First-principles data

DFT (r2SCAN) run on BaGa2O4 (No. 9), at 300 K finished: lattice thermal conductivity within one 100 nm grain (a) = 1.9 W/(m K), lattice thermal conductivity within one 100 nm grain (b) = 1.3 W/(m K), lattice thermal conductivity within one 100 nm grain (c) = 2.1 W/(m K)
r2SCAN+rVV10 run on AgBaSSe2Y (No. 63), at 600 K finished: lattice thermal conductivity within one 100 nm grain (a) = 1.3 W/(m K), lattice thermal conductivity within one 100 nm grain (b) = 0.70 W/(m K), lattice thermal conductivity within one 100 nm grain (c) = 1.1 W/(m K)
r2SCAN+U run on LaNiTeO6 (C2), at 300 K finished: lattice thermal conductivity within one 100 nm grain (a) = 4.7 W/(m K), lattice thermal conductivity within one 100 nm grain (b) = 4.5 W/(m K), lattice thermal conductivity within one 100 nm grain (c) = 4.2 W/(m K)
DFT (r2SCAN) run on B2BaO6Si (No. 148), at 300 K finished: lattice thermal conductivity within one 100 nm grain (a) = 7.7 W/(m K), lattice thermal conductivity within one 100 nm grain (b) = 7.7 W/(m K), lattice thermal conductivity within one 100 nm grain (c) = 1.7 W/(m K)
r2SCAN+U run on CaCoMg14O16 (No. 123), at 300 K finished: lattice thermal conductivity within one 100 nm grain (a) = 9.4 W/(m K), lattice thermal conductivity within one 100 nm grain (b) = 9.4 W/(m K), lattice thermal conductivity within one 100 nm grain (c) = 11 W/(m K)
DFT (r2SCAN) run on CaMg2MnS4 (No. 139), at 300 K finished: lattice thermal conductivity within one 100 nm grain (a) = 2.6 W/(m K), lattice thermal conductivity within one 100 nm grain (b) = 2.6 W/(m K), lattice thermal conductivity within one 100 nm grain (c) = 2.3 W/(m K)
r2SCAN+U run on FeLi3Na2O4 (No. 58), at 300 K finished: lattice thermal conductivity within one 100 nm grain (a) = 2.1 W/(m K), lattice thermal conductivity within one 100 nm grain (b) = 1.9 W/(m K), lattice thermal conductivity within one 100 nm grain (c) = 2.3 W/(m K)
DFT (r2SCAN) run on FNb3O7 (No. 8), at 300 K finished: lattice thermal conductivity within one 100 nm grain (a) = 5.0 W/(m K), lattice thermal conductivity within one 100 nm grain (b) = 5.3 W/(m K), lattice thermal conductivity within one 100 nm grain (c) = 6.6 W/(m K)
r2SCAN+U run on AlCuFeO4 (No. 4), at 600 K finished: lattice thermal conductivity within one 100 nm grain (a) = 3.3 W/(m K), lattice thermal conductivity within one 100 nm grain (b) = 2.8 W/(m K), lattice thermal conductivity within one 100 nm grain (c) = 2.7 W/(m K)
DFT (r2SCAN) run on F2OSeSm2 (No. 176), at 300 K finished: lattice thermal conductivity within one 100 nm grain (a) = 1.4 W/(m K), lattice thermal conductivity within one 100 nm grain (b) = 1.4 W/(m K), lattice thermal conductivity within one 100 nm grain (c) = 5.0 W/(m K)
r2SCAN+rVV10 run on As2CuGa3Te2 (No. 115), at 300 K finished: lattice thermal conductivity within one 100 nm grain (a) = 7.8 W/(m K), lattice thermal conductivity within one 100 nm grain (b) = 7.8 W/(m K), lattice thermal conductivity within one 100 nm grain (c) = 3.9 W/(m K)
DFT (r2SCAN) run on Li2O7W2 (No. 2), at 600 K finished: lattice thermal conductivity within one 100 nm grain (a) = 2.4 W/(m K), lattice thermal conductivity within one 100 nm grain (b) = 1.4 W/(m K), lattice thermal conductivity within one 100 nm grain (c) = 1.8 W/(m K)